Computed values

Q: What does DFT-PBEsol give for rhombohedral Al2Nb5C3 (No. 166) (+2.25% (0001) biaxial strain, out-of-plane dimension fixed)?
A: The mean NN distance is 2.334 Å, the d_min(C–first shell) is 2.182 Å and the first-shell C bond distance (max.) is 2.251 Å.

Task: estimate the PBE+D3(BJ) result for monoclinic ZnMg2Cl6 (No. 12) (+2% (001) biaxial strain, out-of-plane dimension fixed).
Answer: calculated band-gap energy 4.50 eV

Q: What does bond-order (force field) give for Cd4SeTe3 (R3m) (+1% biaxial strain in the (10-10) plane)?
A: The volume is 32.7 Å3/atom.

Q: What does PET-OMAD-S (machine-learned potential) give for tetragonal CdPb2Cl6 (No. 139)?
A: The min. optical phonon freq. at Γ (imag. as negative) is -49.65 cm-1.